First-principles data

[GGA-PBE] S3Br, sheet: mean nearest-neighbor separation = 2.070 Å, avg. 1NN shell distance (S site) = 2.017 Å
[GGA-PBE] Ru5Rh in P-3m1, +2.4% biaxial strain in the (0001) plane, other dimensions held: mean nearest-neighbor separation = 2.669 Å, shortest bond length from Rh to its first coordination sphere = 2.721 Å, first-shell Rh bond distance (max.) = 2.788 Å
[GGA-PBE] AuCuMn2Sb2 in Cm, +1% uniaxial strain along [001], other dimensions held: mean nearest-neighbor separation = 2.669 Å, shortest bond length from Mn to its first coordination sphere = 2.646 Å, first-shell Mn bond distance (max.) = 3.293 Å
[r2SCAN+D3(BJ)] trigonal NbSe₃TeW in P3m1, #156, +2% uniaxial strain along [1-100], other dimensions held: mean nearest-neighbor separation = 2.601 Å, shortest bond length from W to its first coordination sphere = 2.549 Å, first-shell W bond distance (max.) = 2.732 Å